Simulation summary

N on As's site next to interstitial H in zinc-blende GaAs (space group F-43m) (charge 0, spin 1/2, about C3v symmetry, nucleus: As with 4 Ga at 2.43 to 2.45 Å, 2.43 Å from the atom with the most spin, mean of 3 alike) was studied in DD-PBE0 on HSE06 geometries (remark: the isotropic part lacks core polarization), where its isotropic part of the ⁷⁵As hyperfine interaction equals 60.2 MHz and its ⁷⁵As anisotropic HFCC (A∥ − A_iso)/2 equals 14.1 MHz.